First-principles data

| crystal | space group | case | functional | result | experiment |
|---|---|---|---|---|---|
| KNaSb2O6 | #146 | K_i (q = 0), 30-atom cell, from the pure elements | PET-OMat-S (machine-learned potential) | defect formation energy -0.50 eV | - |
| Sr4HfZrSn2O12 | #87 | - | MACE-MPA-0+D3(BJ) (machine-learned potential) | energy of formation -3.03 eV per atom | - |
| (100) NbAs surface | #109 | 3.4 Å film | DFT-LDA | work function 5.12 eV | - |
| Na2SrCdSb2 | Pmc21 | neutral Cd vacancy, 24-atom cell | r²SCAN | mean outward shift of the defect site's first shell of neighbours 0.018 Å; largest shift of a host atom 0.284 Å | - |
| θ-TaN | #187 | V_Ta (q = 0), 36-atom cell, N-rich | GGA-PBE | defect formation energy 1.04 eV | - |
| Ga2AlInS6 | #146 | - | PBEsol+D3(BJ) | energy of mixing from GaAlS3 and GaInS3 in the R-3 structure 12.90 meV/atom | - |
| beta-cristobalite SiO2 | #122 | - | r²SCAN | calculated band gap 6.34 eV | SiO2 (amorphous, fused silica): band gap 9.0 eV (298 K) |
| GaAl2InO6 | #146 | Ga_Al (q = 0) (site 2 of 2), 40-atom cell, from the pure elements | PET-OMat-S (machine-learned potential) | defect formation energy 2.88 eV | - |